Calculated properties

* In4Al4N2As5P (Cm): AM05 (remark: doubtful: it includes the strain energy of another functional's geometry) energy of mixing from In2Al2NAs3 and In2Al2NP3 in the Amm2 structure 3.361 meV/atom